Calculated properties

Compound, Case, Method, Remark, Result
clean (0001) surface of ruthenium, "C atom (bonded to H and 2 C, and to Ru of the surface) of intact adsorbed (benzene)(1,3-cyclohexadiene)ruthenium, 0.99 nm⁻² coverage", PBEsol ΔSCF on r2SCAN+rVV10 geometries, "its lab check passed, but had no case like this; partly dissociated, with a bond stretched by over 18%; at best metastable, as a reacted form is lower", "core-level C 1s binding energy (from the Fermi level, calibrated to one measured line) 283.81 eV"
α-cristobalite SiO2(101) slab with single (Q3) silanols at a coverage of 4.9 nm⁻², "C atom (in a molecule with no bond to the surface; bonded to 3 H and C) of intact adsorbed SiMe3(OEt), 0.61 nm⁻² coverage", PBEsol ΔSCF on r2SCAN+rVV10 geometries, "its lab check passed, but had no case like this", "core-level C 1s binding energy (from the vacuum level of the adsorbate-free surface, calibrated to one measured line) 290.47 eV"